Computed values

Calculations on monoclinic (NSF₃)₁₅(PSF₃) in Cm, #8 with HSE06+D3 yield a formation energy from the elements of -0.85 eV/atom.
Calculations on Sc3TaN4 in Pm-3m with DFT (r2SCAN) yield a formation energy from the elements of -1.98 eV/atom.
Calculations on trigonal LaRhTeO₆ in P3̄1c, #163 with DFT (r2SCAN) yield a formation energy from the elements of -1.91 eV/atom.
With r²SCANh, we obtain for monoclinic Zn₁₆Hf₇TiO₃₂ in C2/m, #12 a formation energy from the elements of -2.50 eV/atom.
With HSEsol, we obtain for monoclinic PbHg₇Zn₂₄Se₃₂ in Cm, #8 a formation energy from the elements of -0.71 eV/atom.
With r²SCAN+rVV10, we obtain for cubic Ga₇AlBi₈ in F4̄3m, #216 a formation energy from the elements of 0.01 eV/atom.
Calculations on tetragonal CdIn₂GeAs₄ in I4̄, #82 with DFT (r2SCAN) yield a formation energy from the elements of -0.25 eV/atom.
Calculations on monoclinic Hf₃Te₄ in C2/m, #12 with r²SCAN+rVV10 yield a formation energy from the elements of -0.87 eV/atom.